LaCo2AsN [Cmcm] was studied in r2SCAN, where its theoretical density equals 7.85 g cm⁻³, its E_hull (compound itself excluded from the hull) equals 19 meV per atom, its E_coh per atom equals 4.95 eV atom⁻¹ and its density of states at the Fermi level equals 0.53 per eV per atom. Within r2SCAN, ZnTeO4 [P2/c] is found to have a theoretical density of 6.38 g cm⁻³, an E_hull (compound itself excluded from the hull) of -19 meV per atom and an E_coh per atom of 3.77 eV atom⁻¹. CuPt-ordered InGaP2 [R3m] was studied in r2SCAN, where its theoretical density equals 4.45 g cm⁻³, its E_hull (compound itself excluded from the hull) equals 42 meV per atom and its E_coh per atom equals 3.41 eV atom⁻¹. Sc3MgIr2 [P4/mmm] was studied in r2SCAN, where its theoretical density equals 7.76 g cm⁻³, its E_hull (compound itself excluded from the hull) equals 31 meV per atom, its E_coh per atom equals 5.46 eV atom⁻¹ and its density of states at the Fermi level equals 0.37 per eV per atom. Within r2SCAN+U, GaNbI8 [C2/m] is found to have a theoretical density of 4.48 g cm⁻³ and an E_hull (compound itself excluded from the hull) of -4 meV per atom. Within r2SCAN, TlSc4S3 [P63/mmc] is found to have a theoretical density of 5.14 g cm⁻³, an E_hull (compound itself excluded from the hull) of 3 meV per atom, an E_coh per atom of 5.08 eV atom⁻¹ and a density of states at the Fermi level of 0.52 per eV per atom. LiAgGa2Te4 [I-4] was studied in r2SCAN, where its theoretical density equals 5.22 g cm⁻³ and its E_hull (compound itself excluded from the hull) equals -1 meV per atom. Within r2SCAN+rVV10, CdSnO3 [Pnma] is found to have a theoretical density of 7.72 g cm⁻³, an E_hull (compound itself excluded from the hull) of 3 meV per atom and an E_coh per atom of 4.38 eV atom⁻¹. Experimentally, it has a density of 7.615 g/cm³ (perovskite type, X-ray cell volume). Tb3ReB7 [Cmcm] was studied in r2SCAN, where its theoretical density equals 9.30 g cm⁻³, its E_hull (compound itself excluded from the hull) equals -25 meV per atom and its density of states at the Fermi level equals 0.32 per eV per atom. Within r2SCAN, CaNi3Cu2 [P6/mmm] is found to have a theoretical density of 6.92 g cm⁻³, an E_hull (compound itself excluded from the hull) of 11 meV per atom, an E_coh per atom of 4.05 eV atom⁻¹ and a density of states at the Fermi level of 0.71 per eV per atom. Within r2SCAN+D4, Sb8Se3 [R-3m] is found to have a theoretical density of 6.21 g cm⁻³, an E_hull (compound itself excluded from the hull) of 22 meV per atom and a density of states at the Fermi level of 0.06 per eV per atom. InAlSb2 [P-4m2] was studied in r2SCAN, where its theoretical density equals 4.98 g cm⁻³, its E_hull (compound itself excluded from the hull) equals 9 meV per atom and its E_coh per atom equals 3.02 eV atom⁻¹. Within r2SCAN+U, Cr2(PO4)(P2O7) [C2/c] is found to have a theoretical density of 3.24 g cm⁻³ and an E_hull (compound itself excluded from the hull) of 12 meV per atom. FeSiB [Cmcm] was studied in r2SCAN, where its theoretical density equals 5.26 g cm⁻³, its E_hull (compound itself excluded from the hull) equals 291 meV per atom, its E_coh per atom equals 5.11 eV atom⁻¹ and its density of states at the Fermi level equals 0.33 per eV per atom. Within r2SCAN+rVV10, anhydrite (CaSO4) is found to have a theoretical density of 3.02 g cm⁻³, an E_hull (compound itself excluded from the hull) of -272 meV per atom and an E_coh per atom of 5.23 eV atom⁻¹. As measured, it has a density of 2.96 g/cm³ (CaSO4 II (anhydrite)) and a cohesive energy of 2887.8 kJ/mol (298 K, standard enthalpy of atomisation). NaGd2Se3 [Immm] was studied in r2SCAN, where its theoretical density equals 6.33 g cm⁻³, its E_hull (compound itself excluded from the hull) equals 11 meV per atom, its E_coh per atom equals 4.76 eV atom⁻¹ and its density of states at the Fermi level equals 0.36 per eV per atom.